Calculated properties

Formula	Symmetry	Method	Result
SrPd12	I4/mmm	r2SCAN meta-GGA	mean Sr Bader volume 17.2 Å3; mean Pd Bader volume 16.6 Å3
NdRu2Ge2	I4/mmm	r2SCAN meta-GGA	mean Nd Bader volume 19.4 Å3; mean Ru Bader volume 18.9 Å3; mean Ge Bader volume 17.1 Å3
Pd8Ga2Al	C2/m	r2SCAN meta-GGA	mean Pd Bader volume 16.6 Å3; mean Ga Bader volume 11.3 Å3; mean Al Bader volume 6.9 Å3
Na2BeCl4	Pnma	r2SCAN meta-GGA	mean Na Bader volume 9.4 Å3; mean Be Bader volume 1.8 Å3; mean Cl Bader volume 34.8 Å3